formula  system  method  remark  result
w-AlN  Sc-Ge pair (Sc_Al–Ge_Al), charge 0, spin 1/2, about C1 symmetry, nucleus: N with 3 Al at 1.88 to 1.91 Å and 1 Ge at 1.93 Å, 1.93 Å from the atom with the most spin  HSE06 hybrid DFT  this charge is never the stable one  ¹⁴N isotropic hyperfine coupling constant 43.8 MHz; ¹⁴N anisotropic hyperfine constant b (A∥ = a + 2b) 3.47 MHz; e²Qq/h (¹⁴N) 1.71 MHz; EFG asymmetry (V_xx − V_yy)/V_zz 0.25; Voronoi spin population of the atom 0.086 electrons; integrated s spin density inside the atomic PAW sphere 0.014 electrons
sinoite (Si2N2O)  N-C pair (N_O–C_N), charge -1, spin 1/2, about C1 symmetry, nucleus: N with 3 Si at 1.72 to 1.73 Å, 2.87 Å from the atom with the most spin  DD-PBE0 on HSE06 geometries  -  ¹⁴N isotropic hyperfine coupling constant 5.93 MHz; ¹⁴N anisotropic hyperfine constant b (A∥ = a + 2b) 1.11 MHz; e²Qq/h (¹⁴N) -2.26 MHz; Voronoi spin population of the atom 0.020 electrons